## PdTl2S2 (No. 36)
PET-OMat-S (machine-learned potential) results
remark: without LO-TO splitting
ω_max(Γ): 302 cm-1